Computed values

Crystal; Space group; Functional; Mean Rb-site bond distance (CN = 8) [Å]
RbAlTe₂; C2/c; DFT (r2SCAN); 3.964